Computed values

| formula | symmetry | case | method | remark | axial ⁹¹Zr hyperfine coupling b (A∥ = a + 2b) [MHz] |
|---|---|---|---|---|---|
| monoclinic ZrO<sub>2</sub> | P2<sub>1</sub>/c, monoclinic | chlorine replacing oxygen complexed with a hydrogen interstitial defect, charge -1, spin 1/2, on the O site with 3 Zr at a mean 2.09 Å, about C1 symmetry, nucleus: Zr with 6 O at 2.04 to 2.38 Å, 1 H at 2.11 Å and 1 Cl at 2.73 Å, 3.56 Å from the atom with the most spin | DD-PBE0 on HSE06 geometries | hardly checked against measurements for such a metal; the orbital term is left out, and may be large; the isotropic part lacks core polarization | 0.66 |